orthorhombic TiSnS4 (Cmmm, no. 65) was studied in PBE, where its volume equals 22.3 Å³ per atom.
Within GFN1-xTB (tight binding), rhombohedral Co4GeSi3 (R3, no. 146) is found to have a volume of 11.6 Å³ per atom.
trigonal GaAl2As3 (P3m1, no. 156) was studied in GFN1-xTB (tight binding), where its volume equals 22.4 Å³ per atom.
rhombohedral AuGaSTe (R3m, no. 160) was studied in PET-OMAD-S (machine-learned potential), where its volume equals 25.2 Å³ per atom.
rhombohedral Hf5Al2C3 (R-3m, no. 166) was studied in PBE, where its volume equals 15.9 Å³ per atom.
V3CuP4O16 (Pm) was studied in PBE+U, where its volume equals 12.2 Å³ per atom.
Within CHGNet 0.3.0+D3(BJ) (machine-learned potential), orthorhombic Al4P2AsSb (Pmm2, no. 25) (at 2 GPa) is found to have a volume of 21.8 Å³ per atom.
RbLaTiO4 (I4mm) (-1.6% biaxial strain in the (100) plane) was studied in PBEsol, where its volume equals 15.8 Å³ per atom.